Simulation summary

The C interstitial in platinum dialuminide (PtAl$_2$) (space group #225) (a further low-energy position, kick-out configuration with C in place of Pt and host Pt off its regular sites, C neighboring 6 Al and lying 0.60 Å off the closest ideal Pt site) was studied in r2SCAN, where its shortest carbon-aluminum distance equals 2.11 angstrom.